Relaxed structures from a DFT study of the aqueous equilibrium [Ru(HSO4)(H2O)5]⁺ ⇌ [Ru(SO4)(H2O)5] + H⁺; ligand, in any protonation state: sulfate

They can include metastable forms and fragments. Learned potentials proposed many of the starting structures.

A dissolved species (11 H, 9 O, 1 Ru and 1 S atoms, charge +1, singlet), relaxed in B3LYP-D4 in a continuum of water:
22
pbc="F F F"
Ru 0.19 -0.029 -0.516
O 0.631 -0.737 1.456
S 0.026 -0.121 2.669
O -1.534 -0.438 2.576
O 0.167 1.331 2.652
O 0.455 -0.772 3.88
O -1.901 0.191 -0.037
O 0.5 2.009 0.029
O -0.21 -2.058 -1.056
O 2.265 -0.203 -0.937
O -0.143 0.584 -2.532
H 0.455 2.047 1.013
H 2.731 -0.8 -0.327
H -0.209 1.549 -2.631
H -2.478 -0.434 -0.511
H 0.056 -2.689 -0.366
H -0.961 0.233 -2.922
H 2.462 -0.542 -1.826
H 1.384 2.335 -0.208
H -2.261 1.076 -0.224
H 0.248 -2.353 -1.86
H -1.873 -0.179 1.677

A dissolved species (11 H, 9 O, 1 Ru and 1 S atoms, charge +1, singlet), relaxed in B3LYP-D4 in a continuum of water:
22
pbc="F F F"
Ru 0.529 -0.033 -0.049
O -1.334 -1.04 -0.358
S -2.618 -0.506 0.173
O -2.506 -0.163 1.587
O -3.739 -1.34 -0.175
O -2.871 0.855 -0.618
O 1.358 -1.931 0.426
O 0.884 -0.269 -2.142
O -0.362 1.881 -0.479
O 2.421 0.93 0.181
O 0.149 0.289 2.024
H -0.815 0.145 2.162
H -2.048 1.414 -0.595
H 2.103 -2.197 -0.141
H 0.709 -2.65 0.343
H 1.775 -0.587 -2.364
H 0.276 -0.906 -2.555
H -0.205 2.557 0.203
H -0.049 2.272 -1.314
H 3.185 0.352 0.017
H 2.559 1.281 1.077
H 0.598 -0.355 2.597

A dissolved species (11 H, 9 O, 1 Ru and 1 S atoms, charge +1, singlet), relaxed in B3LYP-D4 in a continuum of water:
22
pbc="F F F"
Ru 0.52 -0.025 -0.005
O -1.334 -1.029 -0.37
S -2.636 -0.49 0.111
O -2.574 -0.139 1.526
O -3.745 -1.326 -0.271
O -2.86 0.866 -0.697
O 1.328 -1.914 0.531
O 0.951 -0.291 -2.08
O -0.354 1.884 -0.499
O 2.402 0.933 0.304
O 0.058 0.326 2.048
H -0.91 0.177 2.151
H -2.035 1.422 -0.653
H 2.142 -2.151 0.054
H 0.713 -2.648 0.364
H 1.842 -0.63 -2.266
H 0.345 -0.915 -2.512
H -0.206 2.575 0.17
H -0.024 2.255 -1.337
H 3.07 0.719 -0.37
H 2.818 0.707 1.153
H 0.49 -0.304 2.649

A dissolved species (11 H, 9 O, 1 Ru and 1 S atoms, charge +1, singlet), relaxed in B3LYP-D4 in a continuum of water:
22
pbc="F F F"
Ru 0.222 0.42 -0.291
O 0.475 -0.181 1.752
S -0.406 -1.19 2.4
O -0.112 -2.561 1.64
O -1.816 -0.876 2.188
O -0.03 -1.446 3.767
O -1.881 0.67 -0.048
O 0.492 2.422 0.381
O -0.038 -1.627 -0.904
O 2.329 0.149 -0.525
O 0.1 1.1 -2.307
H 0.84 3.019 -0.303
H 2.772 0.85 -1.032
H -0.693 1.633 -2.491
H -2.143 0.136 0.738
H 0.71 -1.977 -1.421
H 0.078 0.381 -2.961
H 2.8 0.111 0.324
H -0.339 2.834 0.675
H -2.404 0.325 -0.791
H -0.83 -1.784 -1.448
H -0.129 -2.409 0.656

A dissolved species with 12 outer waters (35 H, 21 O, 1 Ru and 1 S atoms, charge +1, singlet), relaxed in B3LYP-D4 in a continuum of water:
58
pbc="F F F"
Ru 0.286 0.76 0.613
O -1.752 0.135 0.471
S -2.937 0.76 1.105
O -2.684 1.201 2.472
O -4.083 -0.134 0.976
O -3.247 2.065 0.3
O 0.707 -1.308 1.028
O 0.448 0.377 -1.496
O -0.181 2.82 0.288
O 2.325 1.36 0.765
O 0.078 1.214 2.714
H -0.887 1.228 2.899
H -2.984 1.999 -0.717
H 1.565 -1.638 0.665
H 0.009 -1.951 0.72
H 1.245 -0.15 -1.759
H -0.345 -0.089 -1.865
H 0.316 3.386 0.921
H 0.01 3.12 -0.627
H 2.791 1.501 -0.098
H 2.893 0.761 1.303
H 0.47 0.493 3.265
O 1.375 -0.967 3.628
H 1.134 -1.603 4.318
H 1.052 -1.338 2.77
O -5.342 -3.801 -1.739
H -5.208 -4.721 -1.459
H -5.412 -3.849 -2.706
O -1.099 -3.137 0.302
H -1.92 -2.807 -0.142
H -0.715 -3.776 -0.318
O 2.76 -0.862 -2.114
H 3.017 -1.382 -1.312
H 2.87 -1.449 -2.877
O 3.225 -2.054 0.27
H 3.61 -1.533 1.016
H 3.498 -2.974 0.406
O -3.339 -2.124 -0.883
H -4.063 -2.721 -1.187
H -3.733 -1.492 -0.246
O 0.96 3.865 2.559
H 1.928 3.919 2.546
H 0.764 2.939 2.819
O -0.006 2.898 -2.4
H 0.343 1.982 -2.283
H 0.513 3.314 -3.103
O -1.836 -0.635 -2.564
H -1.834 -1.009 -3.458
H -2.41 -1.23 -2.012
O -2.628 1.956 -2.142
H -1.781 2.435 -2.289
H -2.411 1.017 -2.368
O 3.733 -0.385 2.35
H 4.526 -0.147 2.853
H 3.036 -0.616 3.007
O 3.505 1.725 -1.64
H 3.38 0.8 -1.954
H 4.465 1.852 -1.592
